Calculated properties

| Compound | Case | Method | Remark | C_Q(¹⁷O) [MHz] |
|---|---|---|---|---|
| amorphous InGaZnO4 of low density (4.75 g/cm³) | O atom (bonded to 1 In and 2 Zn; to 1 In and 3 Zn without the defect; 1.69 Å from the defect) at interstitial H (charge -1; as a hydroxyl; nearest metals Ga at 2.4 Å, In at 2.5 Å, Zn at 2.7 Å, In at 2.9 Å and In at 3.0 Å) | HSE06 on r2SCAN geometries | such values missed their lab check; a learned potential made the glass; metals trap two of the electrons, and in HSE06 such forms are almost never as stable as charge +1 | 3.28 |